Crystal; Symmetry; Theory; Density [g/cc]; Cohesive energy [eV atom⁻¹]; experimental value
SrY2Se4; C2/m; r2SCAN; 4.47; 5.14; SrY2Se4 (CaFe2O4 type, Pnma): density = 5 g/cm³ (X-ray density)